Simulation summary

We ran DFT (r2SCAN) on rhombohedral GaRbCs₂F₆ [#148] (remark: doubtful) and found that its bulk modulus is 39 GPa. When hexagonal ordered Ba₀.₅Ca₀.₅Se [#194] is calculated with DFT (PBEsol), the lowest optical phonon at the zone centre (negative if imaginary) is 53.50 cm⁻¹, the mean electronic relative permittivity is 5.797, the long-wavelength refractive index (mean over directions) is 2.408 and the birefringence (extraordinary less ordinary index) is 0.132. We ran hybrid DFT (HSE06) on full-Heusler SnCo₂Mn (uniaxial strain ε = +1.5% along [110]) and found that its magnetic moment is 1.87 μB/atom. Measurements on unstrained SnCo2Mn (Fm-3m) find a saturation moment per atom of 1.27 μB. When trigonal Al₂Zn₂MgCa [#164] is calculated with DFT (PBEsol), the volume is 19.4 Å³/atom.